formula & system & method & remark & result \\
\hline
a 4-atom In cluster on Mo(110) & lowest form found, unreacted with the surface & RPBE & the same calculation in r2SCAN+rVV10 missed its lab check; a larger cell may hold a lower, longer shape & Eb = [n E_adatom/slab − E_cluster/slab − (n − 1) E_slab]/n 0.13 eV; detachment energy of one atom to an isolated adatom 0.22 eV; average energy per atom needed to remove all atoms of the cluster from the surface to vacuum as free atoms 2.70 eV; ΔE of fission into supported clusters of size 2 and 2 0.21 eV \\
3-atom rhodium cluster adsorbed on the (2×1)-reconstructed Si(100) surface passivated by one OH and one H per dimer, with all OH aligned on one side of the row & most stable structure found, including reactions with the surface & rev-vdW-DF2 & the same calculation in r2SCAN+rVV10 missed its lab check; may include a change of the surface itself; an atom lies within the surface; it reacts with the surface, and a lower structure may well be missing & Eb = [n E_adatom/slab − E_cluster/slab − (n − 1) E_slab]/n 0.70 eV; formation energy per atom with respect to bulk metal 0.20 eV; average energy per atom needed to remove all atoms of the cluster from the surface to vacuum as free atoms 5.91 eV \\
a 2-atom Ir cluster on α-cristobalite SiO2(101) with 4.9 Si-H per nm² & lowest form found, including any reaction with the surface & DFT-PBEsol & the same calculation in r2SCAN+rVV10 missed its lab check; may include a change of the surface itself; it reacts with the surface, and a lower structure may well be missing & Eb = [n E_adatom/slab − E_cluster/slab − (n − 1) E_slab]/n 1.34 eV \\
a 5-atom W cluster on TiN(111), with a full layer of NH in the places of the next N & lowest form found, unreacted with the surface & r2SCAN+rVV10 & this method missed its lab check; rests on an intact structure that is metastable against reacting with the surface; an idealized termination & Eb = [n E_adatom/slab − E_cluster/slab − (n − 1) E_slab]/n 1.03 eV; formation energy per atom with respect to bulk metal 3.21 eV; average energy per atom needed to remove all atoms of the cluster from the surface to vacuum as free atoms 5.14 eV; ΔE of fission into supported clusters of size 3 and 2 2.19 eV \\